* GaB2As3 (P3m1), neutral F interstitial, 36-atom simulation cell, with respect to the elemental phases: DFT (LDA) (remark: doubtful: it includes the strain energy of another functional's geometry) formation energy E_f -2.8 eV